We ran hybrid DFT (HSE06) on Se_O in cubic In2O3 (total magnetic moment 1 μB for q = +3 and 0 μB for q = +2, metastable configuration at q = +2) (remark: it has rearranged away from the named sites; one charge is never the lowest (negative U); such values missed their lab check) and found that its relaxation energy (charge +3, from the geometry of charge +2) is 1.06 eV, its Huang Rhys factor (charge +3, from the geometry of charge +2) is 57, its effective phonon energy (charge +3, along the +3/+2 configuration coordinate) is 16 meV, its relaxation energy (charge +2, from the geometry of charge +3) is 1.29 eV, its Huang Rhys factor (charge +2, from the geometry of charge +3) is 67 and its effective phonon energy (charge +2, along the +3/+2 configuration coordinate) is 17 meV.
When Al on Ga's site next to Li on Ga's site in wurtzite GaN [P63mc] (net spin 3 μB at charge +1 and 2 μB at charge 0) is calculated with DFT (r2SCAN) (remark: the same atoms are lower as another defect; the spin is unsure; one charge would lose its carrier to a band; from an extrapolated curve; such values missed their lab check), the relaxation energy (charge +1, from the geometry of charge 0) is 0.24 eV and the Huang Rhys factor (charge +1, from the geometry of charge 0) is 5.2.
We ran DD-r²SCAN on N on O's site in rhombohedral LaAlO3 [R-3c] (net spin 0 μB at charge +3 and 1 μB at charge +2, in a metastable form at charge +3) (remark: a lower electronic state was found; one charge is never the lowest (negative U); from an extrapolated curve; such values missed their lab check) and found that its relaxation energy (charge +2, from the geometry of charge +3) is 5.40 eV.
When Sr_Hf in HfZrO4 [Pc, #7] (total spin moment of 1 μB in the -1 charge state and 0 μB in the -2 charge state) is calculated with DFT (r2SCAN) (remark: one charge is never the lowest (negative U); from an extrapolated curve; such values missed their lab check), the relaxation energy (charge -1, from the geometry of charge -2) is 0.93 eV and the Huang Rhys factor (charge -1, from the geometry of charge -2) is 27.
We ran HISS on the N_Si–Se_Si complex in diamond cubic Si (total spin moment of 0 μB in the +1 charge state and 1 μB in the 0 charge state) (remark: depends on the cell's size; such values missed their lab check) and found that its relaxation energy (charge +1, from the geometry of charge 0) is 0.02 eV, its Huang Rhys factor (charge +1, from the geometry of charge 0) is 0.75, its effective phonon energy (charge +1, along the +1/0 configuration coordinate) is 27 meV, its relaxation energy (charge 0, from the geometry of charge +1) is 0.02 eV, its Huang Rhys factor (charge 0, from the geometry of charge +1) is 0.70 and its effective phonon energy (charge 0, along the +1/0 configuration coordinate) is 25 meV.
We ran hybrid DFT (HSE06) on the Ga_Al–H_i complex in alpha-Al2O3 (total spin moment of 1 μB in the 0 charge state and 0 μB in the -1 charge state) (remark: one charge is never the lowest (negative U); such values missed their lab check) and found that its relaxation energy (charge 0, from the geometry of charge -1) is 2.10 eV, its Huang Rhys factor (charge 0, from the geometry of charge -1) is 44, its effective phonon energy (charge 0, along the 0/-1 configuration coordinate) is 42 meV, its relaxation energy (charge -1, from the geometry of charge 0) is 2.27 eV, its Huang Rhys factor (charge -1, from the geometry of charge 0) is 45 and its effective phonon energy (charge -1, along the 0/-1 configuration coordinate) is 46 meV.
When the V_C–H_i complex in 4H-SiC (at the k site of C, total magnetic moment 1 μ_B for q = 0 and 0 μ_B for q = -1) is calculated with HISS (remark: such values missed their lab check), the relaxation energy (charge 0, from the geometry of charge -1) is 0.71 eV, the Huang Rhys factor (charge 0, from the geometry of charge -1) is 17, the effective phonon energy (charge 0, along the 0/-1 configuration coordinate) is 37 meV, the relaxation energy (charge -1, from the geometry of charge 0) is 0.48 eV, the Huang Rhys factor (charge -1, from the geometry of charge 0) is 12 and the effective phonon energy (charge -1, along the 0/-1 configuration coordinate) is 34 meV.
When the O_As–H_i complex in cubic GaAs (total magnetic moment 1 μB for q = +1 and 0 μB for q = 0, metastable configuration at q = 0) is calculated with hybrid DFT (HSE06) (remark: one charge is never the lowest (negative U); it has rearranged away from the named sites; such values missed their lab check), the relaxation energy (charge 0, from the geometry of charge +1) is 0.61 eV.
We ran hybrid DFT (HSE06) on Sn on Mg's site in MgO [Fm-3m] (net spin 0 μB at charge +2 and 1 μB at charge +1) (remark: one charge is never the lowest (negative U); such values missed their lab check) and found that its relaxation energy (charge +2, from the geometry of charge +1) is 1.66 eV, its Huang Rhys factor (charge +2, from the geometry of charge +1) is 20, its effective phonon energy (charge +2, along the +2/+1 configuration coordinate) is 81 meV, its effective phonon energy (charge +1, along the +2/+1 configuration coordinate) is 75 meV and its emission width at 0 K (hole capture at charge +1) is 0.84 eV.
We ran hybrid DFT (HSE06) on the C_Si–V_N complex in beta-Si3N4 (at the N site with 3 Si neighbors (average distance 1.74 Å), spin moment 1 μB in the 0 charge state and 0 μB in the -1 charge state, with the 0 charge state in a metastable structure) (remark: such values missed their lab check) and found that its relaxation energy (charge 0, from the geometry of charge -1) is 1.14 eV, its Huang Rhys factor (charge 0, from the geometry of charge -1) is 16, its effective phonon energy (charge 0, along the 0/-1 configuration coordinate) is 66 meV, its relaxation energy (charge -1, from the geometry of charge 0) is 1.01 eV, its Huang Rhys factor (charge -1, from the geometry of charge 0) is 12 and its effective phonon energy (charge -1, along the 0/-1 configuration coordinate) is 74 meV.
We ran hybrid DFT (HSE06) on Sr on Hf's site next to interstitial Li in monoclinic HfO2 [P21/c] (net spin 1 μB at charge +2 and 0 μB at charge +1) (remark: from an extrapolated curve; such values missed their lab check) and found that its relaxation energy (charge +2, from the geometry of charge +1) is 1.17 eV and its Huang Rhys factor (charge +2, from the geometry of charge +1) is 36.
When N_O in quartz-type GeO2 (total spin moment of 1 μB in the 0 charge state and 0 μB in the -1 charge state) is calculated with DFT (r2SCAN) (remark: such values missed their lab check), the relaxation energy (charge 0, from the geometry of charge -1) is 1.05 eV, the Huang Rhys factor (charge 0, from the geometry of charge -1) is 29, the effective phonon energy (charge 0, along the 0/-1 configuration coordinate) is 30 meV, the relaxation energy (charge -1, from the geometry of charge 0) is 1.09 eV, the Huang Rhys factor (charge -1, from the geometry of charge 0) is 28 and the effective phonon energy (charge -1, along the 0/-1 configuration coordinate) is 33 meV.